Calculated properties

3-cation-layer free-standing (110) slab of α-PbO2-structured SnO2 (Pbcn), indices based on a 4.7 × 5.7 × 5.2 Å unit cell, bare surfaces
functional: r2SCAN on r2SCAN+rVV10 geometries
remark: not checked against measurements
E_surf (mean of both faces): 1.50 J m⁻²
relative energy with respect to the bulk rutile phase (P42/mnm): 655.3 meV per cation
ΔE_bulk of the parent crystal vs. rutile (P42/mnm): 50.4 meV per cation
abs. face-to-face vacuum-level offset: 0.00 eV

unsupported 12-cation-layer ZrO2 (001) slab cleaved from the tetragonal P42/nmc phase, indices based on a 3.6 × 3.6 × 5.2 Å unit cell, bare surfaces
functional: PBEsol on r2SCAN+rVV10 geometries
remark: not checked against measurements
E_surf (mean of both faces): 1.36 J m⁻²
energy with respect to the bulk monoclinic (P21/c) phase: 261.3 meV per cation
total energy of the corresponding bulk phase relative to the bulk m-phase (P21/c): 78.7 meV per cation
abs. face-to-face vacuum-level offset: 0.00 eV

a free-standing (010) film of 2 cation layers cut from non-polar orthorhombic (Pbcn) Hf0.5Zr0.5O2, indexed on a 4.9 × 5.7 × 5.2 Å cell, Hf and Zr in alternate planes, bare
functional: r2SCAN+rVV10
remark: not checked against measurements; it may have no barrier to the lower form; only metastable
E_surf (mean of both faces): 2.73 J m⁻²
energy with respect to the bulk monoclinic (P21/c) phase: 2325.1 meV per cation
relative energy (vs. this slab's lowest-energy structure found): 957 meV per cation
abs. face-to-face vacuum-level offset: 0.28 eV

free-standing (011) slab of monoclinic (P21/c) HfO2 with 8 cation layers, -1.5% in-plane biaxial strain, unpassivated
functional: r2SCAN on r2SCAN+rVV10 geometries
remark: not checked against measurements
E_surf (mean of both faces, relative to the equally strained crystal): 1.78 J m⁻²
total energy referenced to the zero-strain bulk monoclinic phase (space group P21/c): 526.9 meV per cation
total energy of the uncleaved crystal at matching strain relative to that of undeformed monoclinic bulk (space group P21/c): 24.7 meV per cation
abs. face-to-face vacuum-level offset: 0.00 eV

anatase TiO2 (112) (bulk I41/amd, free-standing slab, 4 cation layers), bare surfaces
functional: LDA on r2SCAN+rVV10 geometries
remark: not checked against measurements
E_surf (mean of both faces): 1.08 J m⁻²
abs. face-to-face vacuum-level offset: 0.00 eV

a free-standing (0001) film of 10 cation layers cut from wurtzite (P63mc) GaN, 2×2 cell, with 3 × (OH⁻ added on the positive face and H⁺ added on the negative face) per 35 Å² cell
functional: PBEsol on r2SCAN+rVV10 geometries
remark: not checked against measurements
E_surf (mean of both faces, relative to the crystal and free H2O at 0 K): 0.20 J m⁻²
E_rel (refs. bulk P63mc WZ and free H2O, 0 K): 21.8 meV per cation
total-energy change per pair of compensating surface charges, relative to the bare film, with H2O consumed (negative if favored): -4.301 eV

WSi2, (2 1 -3) surface, C11b structure, unreconstructed, vicinal to (110)
functional: RPBE on rescaled PBEsol geometries
remark: not checked against measurements
E_surf: 2.31 J m⁻²

free-standing rutile (P42/mnm) GeO2(101) slab with 6 cation layers, +2% in-plane biaxial strain, unpassivated
functional: LDA on r2SCAN+rVV10 geometries
remark: not checked against measurements
E_surf (mean of both faces, relative to the equally strained crystal): 1.70 J m⁻²
energy relative to the bulk rutile (P42/mnm) phase without strain: 468.0 meV per cation
energy of the equally strained crystal that it was cut from relative to the bulk rutile (P42/mnm) phase without strain: 40.8 meV per cation
abs. face-to-face vacuum-level offset: 0.00 eV

a free-standing (10-10) film of 12 cation layers cut from α (corundum, R-3c) Al2O3, indexed on a 4.8 × 4.8 × 13.0 Å cell, with 6 H2O taken up on each face per 62 Å² cell
functional: PBEsol on r2SCAN+rVV10 geometries
remark: the same calculation in r2SCAN+rVV10 missed its lab check
E_surf (mean of both faces, relative to the crystal and free H2O at 0 K): -0.39 J m⁻²
average adsorption energy E_ads per H2O molecule, referenced to the clean slab (negative if favourable): -1.720 eV